* PtBr2I2 (C2/m): HSE06+D3(BJ) theoretical widest DOS gap near the Fermi level E_F 0.915 eV, theoretical gap between the highest occupied and lowest unoccupied levels 0.915 eV
* spinel ZnGa2O4 (Fd-3m): DSH theoretical widest DOS gap near the Fermi level E_F 5.780 eV, theoretical gap between the highest occupied and lowest unoccupied levels 5.780 eV
* ordered Mg0.4Hg0.2Zn0.4Te (Imm2): evGW@r2SCAN theoretical widest DOS gap near the Fermi level E_F 2.084 eV, theoretical gap between the highest occupied and lowest unoccupied levels 2.084 eV
* Al3P2Sb (P3m1), S_P (site 1 of 2), 1 out of 18: TASK theoretical widest DOS gap near the Fermi level E_F 0.943 eV, theoretical gap between the highest occupied and lowest unoccupied levels 0.000 eV
* SiS2 (silicon(IV) sulfide) (P21/c), Cr_Si, 1 out of 12: HSE06+D3(BJ) theoretical widest DOS gap near the Fermi level E_F 2.025 eV, theoretical gap between the highest occupied and lowest unoccupied levels 2.025 eV, total magnetization of the cell 2 Bohr magnetons, largest on-site spin moment 2.219 Bohr magnetons
* Cs2NaTlF6 (Fm-3m): HSE06 hybrid DFT theoretical widest DOS gap near the Fermi level E_F 5.701 eV, theoretical gap between the highest occupied and lowest unoccupied levels 5.701 eV
* Si5C7 (Pm), Sn_Si (site 5 of 5), 1 out of 20: HSE06 hybrid DFT theoretical widest DOS gap near the Fermi level E_F 1.372 eV, theoretical gap between the highest occupied and lowest unoccupied levels 1.372 eV
* zincblende magnesium selenide: B3LYP theoretical widest DOS gap near the Fermi level E_F 4.120 eV, theoretical gap between the highest occupied and lowest unoccupied levels 4.120 eV; vs experiment: band gap 4.05 eV (zinc blende, 300 K)
* NbSi26C27 (F-43m): HSE06 hybrid DFT theoretical widest DOS gap near the Fermi level E_F 2.177 eV, theoretical gap between the highest occupied and lowest unoccupied levels 0.000 eV
* Ag2MnI4 (P-42m), Cu_Mn, 1 out of 4: HSE06+D3(BJ) (remark: doubtful) theoretical widest DOS gap near the Fermi level E_F 2.600 eV, total magnetization of the cell 14 Bohr magnetons
* alpha-PbO2-type germanium oxide, Pb_Ge, 1 out of 8: TPSSh theoretical widest DOS gap near the Fermi level E_F 2.654 eV, theoretical gap between the highest occupied and lowest unoccupied levels 2.654 eV; vs experiment: undoped GeO2 (amorphous): optical gap 5.6 eV (absorption edge, fused glass)
* Ac2ZnMnO6 (C2/m), Mn_Ac^{×}, periodic cell with 30 atoms: HSE06 hybrid DFT theoretical widest DOS gap near the Fermi level E_F 2.478 eV, theoretical gap between the highest occupied and lowest unoccupied levels 2.478 eV, total magnetization of the cell 13 Bohr magnetons, largest on-site spin moment 3.554 Bohr magnetons